| formula | symmetry | theory | formation enthalpy [eV per atom] |
|---|---|---|---|
| Pd<sub>2</sub>InS<sub>3</sub> (palladium indium sulfide) | No. 164 | r2SCAN meta-GGA | -0.46 |
| PuCl2 | P-3m1 | r²SCAN+rVV10 | -2.23 |
| Ag2As2Se5 | C2/m | r²SCAN+rVV10 | -0.03 |
| Ag<sub>7</sub>PbF<sub>12</sub> (silver lead fluoride) | No. 8 | r2SCAN meta-GGA | -1.42 |
| K<sub>2</sub>WSe<sub>4</sub> (potassium tungsten selenide) | No. 62 | r²SCAN+rVV10 | -0.95 |
| Ba2Ag3In | Cm | r2SCAN meta-GGA | -0.33 |
| Sc6SbP2Se3 | C2/m | r2SCAN meta-GGA | -1.70 |
| intermetallic Ca<sub>2</sub>Au<sub>2</sub>Ga | No. 12 | r2SCAN meta-GGA | -0.76 |
| intermetallic ZrMnGa<sub>5</sub> | No. 123 | r2SCAN meta-GGA | -0.34 |
| Ba6Si5N2 | Pmmn | r2SCAN meta-GGA | -0.69 |
| intermetallic Sc<sub>3</sub>Rh<sub>2</sub>Al<sub>9</sub> | No. 71 | r2SCAN meta-GGA | -0.67 |
| FrGeH<sub>3</sub> | No. 31 | r²SCAN+rVV10 | -0.19 |